First-principles data

rhombohedral LaLuAl2O6 [R32, #155]; SCAN; computed smallest valence-to-conduction band gap at the same k-point: 5.486 eV